{"formula": "SnO", "sg": "P212121", "case": "(010) surface, 5.4 Å film", "xc": "r2SCAN", "surface formation energy [J/m2]": 0.33}
{"formula": "Cd₄HgSeTe₄ (010)", "sg": "Imm2, no. 44", "case": "11.4 Å film", "xc": "r2SCAN", "surface formation energy [J/m2]": 0.29}
{"formula": "SrAuAs (11-20)", "sg": "P-6m2, no. 187", "case": "6.6 Å film", "xc": "MACE-MPA-0 (machine-learned potential)", "surface formation energy [J/m2]": 0.70}
{"formula": "fluorite NpO₂ (110)", "case": "3.8 Å film", "xc": "r2SCAN", "remark": "doubtful: it includes the strain energy of another functional's geometry", "surface formation energy [J/m2]": 1.21}
{"formula": "Ir₅InGa₄ (110)", "sg": "P4/mmm, no. 123", "case": "8.5 Å film", "xc": "vdW-DF2", "remark": "doubtful: it includes the strain energy of another functional's geometry", "surface formation energy [J/m2]": 0.57}
{"formula": "MgAuSb (110)", "sg": "F-43m, no. 216", "case": "6.8 Å film", "xc": "PBEsol", "surface formation energy [J/m2]": 0.74}
{"formula": "Fe₂CoPd₃ (110)", "sg": "P4/mmm, no. 123", "case": "7.5 Å film", "xc": "PET-OMat-S (machine-learned potential)", "surface formation energy [J/m2]": 1.83}
{"formula": "In2TeS", "sg": "Pmn21", "case": "(110) surface, 15.6 Å film", "xc": "AM05", "remark": "doubtful: it includes the strain energy of another functional's geometry", "surface formation energy [J/m2]": 0.19}
{"formula": "VWAsP (100)", "sg": "Pmn2₁, no. 31", "case": "9.8 Å film", "xc": "r2SCAN+SOC", "remark": "doubtful: it includes the strain energy of another functional's geometry", "surface formation energy [J/m2]": 1.96}
{"formula": "Ga3NPSb", "sg": "P3m1", "case": "(11-20) surface, 5.6 Å film", "xc": "HSE06", "remark": "doubtful: it includes the strain energy of another functional's geometry", "surface formation energy [J/m2]": 0.28}
{"formula": "LaY₄Au₅ (110)", "sg": "P4/mmm, no. 123", "case": "5.0 Å film", "xc": "PET-OMat-S (machine-learned potential)", "surface formation energy [J/m2]": 0.78}
{"formula": "Na₃LaCl₆ (11-20)", "sg": "R-3, no. 148", "case": "10.5 Å film", "xc": "HSE06", "surface formation energy [J/m2]": 0.26}